hydroxylated monoclinic ZrO2(-111), with 4.5 bridging OH per nm², reaction O-H* + O-ZrBr3* → (O)2ZrBr2* + HBr (later ligand exchange; following O-H* + ZrBr4 → O-ZrBr3* + HBr; the grafted Zr is bonded to two O and one OH of the surface), 1.33 nm² cell by r2SCAN+rVV10 (remark: may be largely strain; the initial surface has a lower form) => zero-point correction to the reaction energy (to the separated products) -0.16 eV
gas-phase protolysis Sc(acac)3 + CH3OH → Sc(CH3O)(acac)2 + Hacac, Hacac: acetylacetone (enol), acac: acetylacetonate by ωB97X-D3(BJ) => reaction entropy at 298 K and 1 bar 35.7 J/(mol K), zero-point contribution to the reaction enthalpy 0.8 kJ/mol
amorphous indium zinc oxide with an atomic In:Zn ratio of 5:1, O atom (bonded to 4 In at 2.10 to 2.54 Å), quenched sample no. 4, free of defects by DFT-r2SCAN (remark: such values missed their lab check; a learned potential made the glass) => quadrupole coupling C_Q of ¹⁷O -2.29 MHz, field-gradient asymmetry η 0.85
amorphous gallium zinc oxide with an atomic Ga:Zn ratio of 5:1, O atom (bonded to 3 Ga at 1.88 to 1.90 Å), quenched sample no. 8, free of defects by HSE06 on r2SCAN geometries (remark: such values missed their lab check; a learned potential made the glass) => quadrupole coupling C_Q of ¹⁷O 6.83 MHz